DFT results

crystal; case; functional; remark; surface segregation energy from a substitutional site in bulk W, solute at its most stable site on either fracture surface (negative if bound) [eV]
P in bcc W at the Σ = 3 symmetric tilt boundary, GB plane (111), rotation axis [1-10]; one solute atom per 0.70 nm²; r²SCAN; not checked against measurements; -3.76